1. pair of neutral Na and Ti atoms in vacuum, Ti → Na (at rest), vs. E_lab, classical scattering on the repulsive part of V(r), lowest state found: scalar-relativistic r2SCAN (remark: not checked against measurements) nuclear stopping power per unit atomic number density at 308 eV 390 eV Å², nuclear stopping power per unit atomic number density at 925 eV 606 eV Å², nuclear stopping power per unit atomic number density at 3082 eV 932 eV Å², nuclear stopping power per unit atomic number density at 9246 eV 1210 eV Å²
2. zinc-blende CdS [F-43m], silicon substitutional on sulfur: r2SCAN with HSE06 band edges (remark: an unsure finite-size correction) zero-phonon line (ZPL) for electron capture at q = +4 1.09 eV, lattice reorganization energy λ (e⁻ capture, initial q = +4) 0.77 eV, mean phonon energy E_ph for capture of an electron by the +4 charge state 9 meV, S (Huang–Rhys, lower bound) for e⁻ capture at q = +4 89.7, classical barrier for electron capture by multiphonon emission at a center of charge +4 0.03 eV
3. Si,C-codoped wurtzite Al0.67Sc0.33N with 2.08% of the cation sites occupied by Si and 2.08% of the anion sites by C, unstressed, disorder represented by a single Al31Sc16SiCN47 quasirandom cell: DFT-r2SCAN static k value perpendicular to the c-axis at fixed strain 9.57, ε_zz (static, z ∥ c) at constant strain 13.36
4. H-passivated Si(100)-2×1 with each dimer atom bonded to one H, reaction BuPO3H2 → O2P(OH)Bu* + H* (by O-H scission, opening one of the surface's Si-Si bonds; BuPO3H2 = butylphosphonic acid), slab cell with a surface area of 1.18 nm²: HSE06-D3(BJ)//r2SCAN+rVV10 (remark: not checked against measurements) reaction energy to the adsorbed products, relative to the separated reactants -1.14 eV
5. O-site N dopant in amorphous InGaZnO (In/Ga/Zn = 5/1/6), at an O site with original bond lengths of 1.94, 1.97 and 2.03 Å (Zn–O) and 2.10 Å (In–O): HISS (remark: a learned potential made the glass; not checked against measurements, and a related check on crystals missed; one site in one model) O vacancy filling energy relative to ½N2 (q = 0 empty, q = -1 filled, E_F at the CBM, negative if exothermic) 0.53 eV, O vacancy filling energy relative to ½N2 (q = +2 empty, q = -1 filled, E_F at the CBM, negative if exothermic) 0.45 eV
6. AsOI + I⁻ channel of DEA to gaseous AsOI2: ωB97M-V//ωB97X-D3(BJ) (remark: not checked against measurements) E_th (thermochemical, 0 K) -2.61 eV
7. GaAs(100)-(2×2), ending in As dimers with one H each: PBEsol ΔSCF on r2SCAN+rVV10 geometries (remark: its lab check passed, but had no case like this; its calibration, in a metal, may not carry over) Ga 2p3/2 core-electron binding energy (CEBE) in the slab interior at ~6 Å depth, referred to vacuum and anchored to one measured line 1121.33 eV, As 3d5/2 core-electron binding energy (CEBE) in the slab interior at ~6 Å depth, referred to vacuum and anchored to one measured line 45.55 eV
8. SiMe3(OMe) adsorbed on α-quartz SiO2(0001) with 9.7 geminal silanols per nm², coverage 0.70 per nm², intact: r2SCAN+rVV10 (remark: this method missed its lab check) adsorption energy (negative if bound) -0.67 eV
9. monoclinic ZrO2, arsenic substitutional on oxygen, charge +2, spin 1/2, on the O site with 3 Zr at a mean 2.09 Å, about C1 symmetry, nucleus: Zr with 6 O at 2.03 to 2.34 Å and 1 As at 2.86 Å, 2.86 Å from the atom with the most spin: r2SCAN on HSE06 geometries (remark: this charge is never the stable one; the isotropic part is numerically unsure by about 3 MHz; the isotropic part lacks core polarization; in a test radical the isotropic part was over 25% off the all-electron value) ⁹¹Zr isotropic hyperfine coupling constant -37.5 MHz
10. adsorbed platinum cluster of 6 atoms on clean AlN(10-10), lowest-lying isomer found, unreacted with the support: DFT-PBEsol (remark: the same calculation in r2SCAN+rVV10 missed its lab check; a larger cell may hold a lower, longer shape; the program warned about an electronic state) binding energy per atom relative to free atoms (positive = bound) 5.45 eV
11. 3C-SiC (space group F-43m) doped with 1.8×10²¹ cm⁻³ Ga occupying 3.7% of the C sites, neutral dopants arranged periodically, fixed undoped r2SCAN cell, without spin-orbit interaction: HSE06 on r2SCAN geometries (remark: not checked against measurements; the valence band edge is ill-defined) theoretical mean energy of the second-lowest majority-spin impurity band in the gap (above the valence band edge) 1.17 eV, theoretical bottom of the second-lowest majority-spin impurity band in the gap (above the valence band edge) 0.71 eV, theoretical top of the second-lowest majority-spin impurity band in the gap (above the valence band edge) 1.46 eV, filling of the second-lowest majority-spin impurity band in the gap 100 %, share on Ga of the second-lowest majority-spin impurity band in the gap 30 %, share of the second-lowest majority-spin intragap impurity band carried by the host atoms adjacent to the Ga dopant 25 %
12. gaseous ReOCl, name: chlorooxorhenium: ωB97X-D3(BJ) ZPVE 0.103 eV
13. NiAl (110) surface, bare before adsorption, with 4.3 × 10¹⁴ F atoms/cm² adsorbed, reaction 1/2 F2(g) → F(surface), A = 0.92 nm² per surface cell: rev-vdW-DF2//r2SCAN+rVV10 (remark: r2SCAN+rVV10 missed its lab check; a rebuilt layer, which a real surface needn't reach) mean ΔE_rxn from zero up to this coverage -3.94 eV, mean energy of reaction for raising the coverage from 1.1 per nm² to this value -4.03 eV
14. polar orthorhombic (Pca21) ZrO2 with Ce on 6.25% of the cation sites, (111) film at -2% biaxial strain, one quasi-random Zr30Ce2O64 cell, uniform polarization reversal through the tetragonal structure: HSE06 on r2SCAN+rVV10 geometries theoretical band-gap energy (at the transition state) 4.21 eV
15. gaseous SnMe3(NC4H8)⁻, doublet, anion of: trimethyl(pyrrolidino)tin: ωB97X-D3(BJ) (remark: the ion is at best metastable) charge on the Sn atom from Hirshfeld population analysis (HPA) 0.27 e, Hirshfeld charge q of the least positively charged methyl ligand -0.31 e, most positive methyl ligand charge (Hirshfeld) -0.25 e, Hirshfeld charge on the pyrrolidino ligand -0.46 e, unpaired spin population on tin from Hirshfeld analysis 0.49, lowest net spin N_α − N_β on one Me ligand (Hirshfeld partitioning) 0.01
16. a-Al2O3/a-InGaZnO4 interface with a nearby oxygen vacancy, d = 2.0 Å from interface 1 into a-Al2O3, first shell 2 Al / 1 In: HISS (remark: one site in one model; one charge is only metastable; a lower structure may be missing; the same calculation in HSE06 missed its lab check) (+2/+1) charge transition level above the VBM of amorphous InGaZnO4 4.22 eV, (+2/0) charge transition level above the VBM of amorphous InGaZnO4 3.57 eV